DFT results

HfAuIn (P$\bar{6}$m2), aluminum-for-indium substitution, site fraction 1/12 by DFT-HSE06 (remark: doubtful: it includes the strain energy of another functional's geometry) → substitution energy -0.68 eV
vanadium digermanide (I4/mmm), (100) surface, thickness t = 6.5 Å by DFT-PBEsol → mean NN distance 2.477 Å, film thickness (nucleus to nucleus) 5.103 Å, shortest nearest-neighbor distance 2.430 Å
PtNi2Cu5 (Pbam) by DFT-PBEsol → mean density of states in a window of roughly ±0.4 eV centred on E$_{F}$ 0.837 states/eV per atom
AlB2-type vanadium diboride, ruthenium-for-vanadium substitution, site fraction 1/8 by BEEF-vdW → mean density of states in a window of roughly ±0.4 eV centred on E$_{F}$ 0.463 states/eV per atom
MnFe$_{2}$Ni (I4/mmm), (100) surface, thickness t = 5.2 Å by HISS → magnetization M 2.76 Bohr magnetons per atom
Ti$_{2}$SiAsTe$_{2}$ (P$\bar{4}$m2), 2D slab, 1L nanosheet by r2SCAN-L (remark: doubtful: it includes the strain energy of another functional's geometry) → formation energy -0.63 eV/atom
CaTi$_{2}$O$_{4}$ (Cmcm), magnesium-for-calcium substitution, site fraction 1/6 by DFT-PBEsol → mean density of states in a window of roughly ±0.4 eV centred on E$_{F}$ 0.411 states/eV per atom
Mg$_{3}$Y$_{3}$AgZn$_{2}$ (P$\bar{6}$2m) by DFT-PBEsol → volume 22.3 Å³ per atom
beta-ZnP2 (P21/c) by DSH+SOC → calculated largest spacing between adjacent energy levels near the Fermi level 1.465 eV, calculated highest occupied to lowest unoccupied eigenvalue gap 1.465 eV; vs experiment: band gap = 1.6 eV (black modification (type 2), single crystal, 2 K, from D exciton series, E perpendicular to c)
RbLiRhF$_{6}$ (P312), (11$\bar{2}$0) surface, thickness t = 10.5 Å by DFT-HSE06 → ionization potential (IP) 7.70 eV
InGa$_{2}$BAs$_{4}$ (Cm), (010) surface, thickness t = 7.8 Å by DFT-HSE06 → ionization potential (IP) 5.39 eV
RbYIn$_{2}$I$_{6}$ (R3), neutral native yttrium interstitial, cell size N$_{atoms}$ = 30 by DFT-r2SCAN → largest host-atom relaxation distance 2.310 Å
HfTi3VN5 (R3m), Fe substituting for V, 1 in 4 by DFT-r2SCAN (remark: doubtful: two programs disagree under PBEsol) → mean density of states in a window of roughly ±0.4 eV centred on E$_{F}$ 0.421 states/eV per atom, net magnetic moment of the simulation cell (spin only) 8.185 μ_B, largest atomic spin magnetic moment 3.413 μ_B
LuAu$_{3}$, (100)-oriented film, thickness ≈ 7 Å by DFT-PBEsol → cell length a 5.053 Å, b-axis length 5.954 Å, mean NN distance 2.891 Å, distance between the outermost atomic planes 4.948 Å
ScAg$_{4}$ (I4/m), (110) surface, thickness t = 4.6 Å by DFT-r2SCAN (remark: doubtful) → mean density of states in a window of roughly ±0.2 eV centred on E$_{F}$ 0.521 states/eV per atom
PuOs$_{2}$Si$_{2}$ (I4/mmm), (100) surface, thickness t = 6.1 Å by PBEsol+SOC → mean density of states in a window of roughly ±0.2 eV centred on E$_{F}$ 1.801 states/eV per atom, largest atomic spin magnetic moment 4.731 μ_B, maximum absolute site-resolved orbital moment m$_{orb}$ 2.873 μ_B
CsCl-type PdAl, cobalt-for-aluminum substitution, site fraction 1/16 by r2SCAN+rVV10 → mean density of states in a window of roughly ±0.4 eV centred on E$_{F}$ 0.320 states/eV per atom, spin polarization near E$_{F}$ -3.22 %, largest atomic spin magnetic moment 2.091 μ_B
LiAg$_{3}$Cu$_{2}$P$_{2}$S$_{8}$ (C2) by DFT-PBEsol (remark: doubtful) → hole eff. mass (directional harmonic avg.) 1.114 m_0
FrAsH (C2/m), neutral hydrogen vacancy, cell size N$_{atoms}$ = 36 by DFT-HSE06 (remark: doubtful) → calculated largest spacing between adjacent energy levels near the Fermi level 0.700 eV
CsNa2As (Pmmn), neutral Na vacancy, 32-atom cell, from the pure elements by PET-OMat-S (machine-learned potential) → energy of formation 0.61 eV
rubidium chloride (R3m), selenium-for-chlorine substitution (site 2 of 2), site fraction 1/14 by DFT-PBEsol (remark: doubtful: two programs disagree under PBEsol) → largest atomic spin magnetic moment 0.747 μ_B
PdNiSb (F$\bar{4}$3m), (110) surface, thickness t = 4.1 Å by MACE-MPA-0 (machine-learned potential) → surface energy 0.93 J/m^2
Co$_{2}$ZrSi$_{2}$ (I4/mmm), strontium-for-zirconium substitution, site fraction 1/5 by rSCAN → mean density of states in a window of roughly ±0.4 eV centred on E$_{F}$ 0.516 states/eV per atom
BeHg$_{2}$Te$_{3}$ (P3m1), bismuth-for-tellurium substitution (site 4 of 6), site fraction 1/24 by DFT-r2SCAN (remark: doubtful: the moment doesn't fit the electron count, so bands are partly filled on this k-mesh) → net magnetic moment of the simulation cell (spin only) 0.556 μ_B, largest atomic spin magnetic moment 0.082 μ_B
HfZr$_{3}$Sb$_{2}$As$_{2}$ (P3m1) by optB86b-vdW → mean density of states in a window of roughly ±0.4 eV centred on E$_{F}$ 0.331 states/eV per atom
CdZnGeO$_{4}$ (Imma), mercury-for-zinc substitution, site fraction 1/4 by r2SCAN+SOC → calculated largest spacing between adjacent energy levels near the Fermi level 0.672 eV, calculated highest occupied to lowest unoccupied eigenvalue gap 0.672 eV
MgPt2Si2 (C2/m), (010) surface, 13.7 Å film by WC (remark: doubtful: it includes the strain energy of another functional's geometry) → surface energy 2.16 J/m^2
gallium antimonide (I$\bar{4}$m2), (100) surface, thickness t = 13.6 Å by vdW-DF3-opt2 → mean density of states in a window of roughly ±0.2 eV centred on E$_{F}$ 0.463 states/eV per atom
BaGeOsO$_{6}$ (P312), (11$\bar{2}$0) surface, thickness t = 10.3 Å by DFT-r2SCAN → electron affinity 5.01 eV
RuO2 (P42/mnm), Pd substituting for Ru, 1 in 8 by DFT-r2SCAN → substitution energy 1.81 eV
In$_{7}$AsSb$_{6}$ (I$\bar{4}$m2), neutral arsenic-on-indium antisite defect (site 2 of 4), cell size N$_{atoms}$ = 28 by DFT-HSE06 → calculated highest occupied to lowest unoccupied eigenvalue gap 0.156 eV
CaZn11 (I41/amd), Ag substituting for Zn (site 1 of 3), 1 in 22 by PET-OMat-S (machine-learned potential) → substitution energy -0.20 eV